{"compound": "P on Si's site with added H near the interface of nitrided SiO2 on the polar faces of 4H-SiC", "system": "0.7 Å into the 4H-SiC from interface 1, the Si face, (0001), of 4H-SiC against nitrided SiO2", "method": "HISS", "remark": "one site in one model; its depth differs with its charge; not checked against measurements", "dissociation energy for release of a free H atom, defect charge q = +1 in both initial and final states [eV]": 1.17}
{"compound": "P_Si + H near the SiO2/Si(001) interface", "system": "2.7 Å into the Si from interface 1", "method": "DFT (r2SCAN)", "remark": "one site in one model; includes a wider rearrangement of the stack; its depth differs with its charge; not checked against measurements", "dissociation energy for release of a free H atom, defect charge q = +1 in both initial and final states [eV]": 0.90}